Computed values

At the HSE06 on r²SCAN geometries level, Si-site Mg impurity at the 90-degree Shockley partial dislocation in Si (Fd3̄m) (Burgers vector 1/6⟨112⟩, line along ⟨110⟩, glide plane (111), core structure: glide set, with the double-period reconstruction, one defect per 15.4 Å of line) (remark: the same calculation in r2SCAN missed its lab check) shows a defect–dislocation interaction energy, attraction counted as positive, Fermi energy 0.09 eV above the valence band edge of 1.26 eV and a defect–dislocation interaction energy, attraction counted as positive, Fermi energy 0.97 eV above the valence band edge of 1.04 eV.
At the dielectric-dependent r²SCAN hybrid on r²SCAN geometries level, V_Si in the C core of the 90° basal-plane Shockley partial dislocation in SiC (P6₃mc) (4H polytype, Burgers vector 1/3⟨1-100⟩, line along ⟨11-20⟩, glide plane (0001), core structure: glide set, with the double-period reconstruction, one defect per 12.3 Å of line) (remark: the same calculation in r2SCAN missed its lab check in Si; a neighbour fills the vacancy at the core or in the bulk) shows a segregation energy from the bulk (charge state +1) to the dislocation core (charge state 0), Fermi level at mid-gap, sign chosen so that positive means attraction of 2.66 eV.
At the HSE06 on r²SCAN geometries level, Mg substituting for Ga at the Ga-core Lomer edge dislocation in GaAs (F4̄3m) (Burgers vector 1/2⟨110⟩, line along ⟨110⟩, glide plane (001), core structure: 5/7 ring, one defect per 16.0 Å of line) (remark: the same calculation in r2SCAN missed its lab check in Si; includes the potential of a charged line, which depends on the cell; the crystal between the cell's cores is strongly sheared) shows a defect–dislocation interaction energy, attraction counted as positive, Fermi energy 0.28 eV above the valence band edge of 0.42 eV and a defect–dislocation interaction energy, attraction counted as positive, Fermi energy 0.69 eV above the valence band edge of 0.42 eV.